First-principles data

Calculations on Hf2NiSi2 in C2/m with PET-OMat-S (machine-learned potential) yield a frequency of the lowest Γ-point optical mode (negative values denote imaginary frequencies) of 93.05 cm^-1. With PET-MAD-S 1.6 (machine-learned potential), we obtain for InY2Al4N7 in R3m a frequency of the lowest Γ-point optical mode (negative values denote imaginary frequencies) of -33.80 cm^-1. Calculations on tetragonal Mo5 Nb2 in I4/mmm with SevenNet-l3i5 (machine-learned potential) yield a frequency of the lowest Γ-point optical mode (negative values denote imaginary frequencies) of 65.08 cm^-1. Calculations on monoclinic Cs4 O4 Ru1 in C2/m with MACE-MPA-0 (machine-learned potential) yield a frequency of the lowest Γ-point optical mode (negative values denote imaginary frequencies) of 47.88 cm^-1. Calculations on orthorhombic Cd1 Ge2 Mg1 O4 in Pmm2 with rev-vdW-DF2 yield a frequency of the lowest Γ-point optical mode (negative values denote imaginary frequencies) of -220.8 cm^-1, a lowest photon energy hν with α ≥ 10 μm⁻¹ of 1.266 eV, a power reflection coefficient at 589 nm of 26.79 %, a refractive index at a wavelength of 589 nm of 1.976, an extinction coefficient k at 589 nm of 1.393 and a refractive index at a wavelength of 193 nm of 1.745. Calculations on cubic P1 Pd1 Ru1 in F-43m with HSE06 yield a frequency of the lowest Γ-point optical mode (negative values denote imaginary frequencies) of 252.0 cm^-1. Calculations on tetragonal O2 P2 Se1 in I4/mmm with PBEsol yield a frequency of the lowest Γ-point optical mode (negative values denote imaginary frequencies) of -396.3 cm^-1. With HSE06, we obtain for Mg3BN3 in P4/mmm (+1.5% biaxial strain in the (100) plane) a frequency of the lowest Γ-point optical mode (negative values denote imaginary frequencies) of 150.7 cm^-1. With PET-MAD-S 1.6 (machine-learned potential), we obtain for tetragonal As2 Au1 In3 S2 in P-4m2 a frequency of the lowest Γ-point optical mode (negative values denote imaginary frequencies) of -41.54 cm^-1. Calculations on Sr5CaHg4 in P4/mmm with PET-OMat-S (machine-learned potential) yield a frequency of the lowest Γ-point optical mode (negative values denote imaginary frequencies) of 21.10 cm^-1. With HSE06, we obtain for cubic Co1 Fe7 in Fm-3m (remark: doubtful) a frequency of the lowest Γ-point optical mode (negative values denote imaginary frequencies) of 64.49 cm^-1. With PET-OMat-S (machine-learned potential), we obtain for cubic Fe1 Ni2 Sb1 in Fm-3m (remark: not the ground state) a frequency of the lowest Γ-point optical mode (negative values denote imaginary frequencies) of 121.1 cm^-1.